Calculated properties

BaSr5S2Se4 (space group C2/m) | r2SCAN+D3(BJ)+SOC | formation energy referenced to the Immm phases of Ba₃SSe₂ and Sr₃SSe₂: 9.769 meV atom⁻¹